First-principles data

When InSiS₃ (space group C2/m) is calculated with HSE06+D3, the mean atomic volume is 20.7 Å3/atom.